Simulation summary

When a surface Hf atom (bonded to 4 F and 4 O; 2.2 Å below the adsorbate-free surface's top heavy atom) beside intact adsorbed HNMe2 on F-terminated m-HfO2(-111) (18.3 F nm⁻²) (coverage 0.76 per nm²) is calculated with HSE06 ΔSCF on r2SCAN+rVV10 geometries (remark: its lab check passed, but had no case like this; the surface is metastable, as it has a lower form; a bond of the surface opens; less sure for a transition metal in a compound), the XPS chemical shift of Hf 4f7/2 from the substrate component is 0.99 eV.